Calculated properties

Crystal; Space group; System; Theory; Surface formation energy [J/m2]
Cu2MnSn(110) surface; Fm-3m, cubic; Cu2MnSn termination above Cu2MnSn; DFT-r2SCAN; 0.96
Sr4SnSe5; I4; (110) surface, ending in half a plane of SnSe over SrSe; r2SCAN+rVV10; 0.63
Mg2B(10-11) surface; P-3m1, trigonal; Mg termination above Mg and B; DFT-r2SCAN; 1.20
dimolybdenum nitride (Mo2N); Pbcn, orthorhombic; (100) slab, half a plane of N termination above 2 Mo; DFT-r2SCAN; 2.31